crystal	space group	system	method	remark	result
Zr5Si0.75Pt2.25	P6_3/mcm, #193	random solid solution	r²SCAN	-	enthalpy of formation -0.87 eV/atom
(001)-oriented Ag1 In2 La1 surface	Cmcm, #63	terminated by LaAg over In and, on the other side, terminated by In over In	r²SCAN	-	mean specific surface energy 0.95 J/m2; isotropic part of the mean tensile surface stress 0.4 N/m
m-HfO2	-	N–Ca defect pair (N_O–Ca_Hf)	HSE	shallow levels aren't counted	lowest stable charge state q_min -3 e
Ca3 Ga2 N4	C2/c, #15	missing N atom (v_N), 8f site at (0.12, 0.33, 0.02)	r2SCAN with HSE06 band edges	further charges may be stable	zero-phonon transition energy for hole capture by the q = -1 defect 2.39 eV; reorganisation energy λ for hole capture by a centre of charge -1 0.68 eV; ⟨ħω⟩ (h⁺ capture, initial q = -1) 44 meV; lower bound on the Huang–Rhys factor S for hole capture in charge state -1 15.4; classical nonradiative hole-trapping barrier (defect charge -1 before capture) 1.08 eV; PL band maximum ħω_max for radiative capture of a VBM hole in charge state -1 1.71 eV